Computed values

When K3NaAg2SbBi in Imm2, no. 44 is calculated with LAK (remark: doubtful: it includes the strain energy of another functional's geometry), the total energy with respect to the Pm configuration with 48% unlike-atom pairs is 0.325 meV per atom.